DFT results

rock-salt lithium chloride in Fm-3m, (110) face, 10.7 Å film; PBE+D3 (remark: doubtful: it includes the strain energy of another functional's geometry); surface energy 0.55 J/m2
ordered MgI$_{0.75}$Br$_{1.25}$ in Cm; PBE+D3(BJ); mean distance from Br to its 3 nearest neighbours 2.695 Å; mean distance from I to its 3 nearest neighbours 2.876 Å
PdAuAg6 in P4/mmm, neutral Ag-on-Au antisite, 32-atom cell, from the pure elements; DFT (r2SCAN); formation energy 0.22 eV
InGaAlSb$_3$ in Imm2, neutral interstitial aluminum (Al$_{i}$), under +2% of biaxial strain in the (100) plane ({100} on the underlying tetragonal axes), 30-atom cell, from the pure elements; PBE+D3(BJ) (remark: doubtful: it includes the strain energy of another functional's geometry); formation energy 1.95 eV
K2AlInTe4 in I-42m; DFT (r2SCAN); hole mass (harmonic mean over directions) 0.618 m_e
HfGeTi2O8 in P3, N substituting for O (next to 1 Hf and 1 Ti), 12.5% N; hybrid DFT (HSE06) (remark: doubtful: the run may have ended in a false, metastable or unconverged electronic or spin state); calculated widest gap near the Fermi level 2.767 eV; calculated gap between filled and empty levels 0.584 eV
In2GaAl2N5 in Imm2; DFT (PBEsol); volume 12.4 Å³/atom
Ga$_3$PAs$_2$ in Cm; DFT (PBE); lattice constant a 6.934 Å; lattice constant b 12.01 Å; lattice constant c 6.936 Å
rock-salt magnesium telluride, (110) face, 8.4 Å film; PBEsol+D3(BJ); electron affinity 3.93 eV
W2GeSi3 in Amm2, (010) surface, 9.2 Å film; DFT (PBE); mean distance to the nearest neighbour 2.541 Å; distance between the film's outermost nuclei 7.523 Å; shortest distance between two atoms 2.494 Å
TaMnRuAl in F-43m, copper substituting for manganese (Cu$_{Mn}$), 12.5% Cu; DFT-LDA; lattice constant a 5.999 Å; mean distance from the doped site to its 8 nearest neighbours 2.638 Å; change in volume per atom 0.167 %
rutile germanium oxide in P4$_2$/mnm, (100) face, 20.1 Å film; revPBE (remark: doubtful: it includes the strain energy of another functional's geometry); surface energy 0.58 J/m2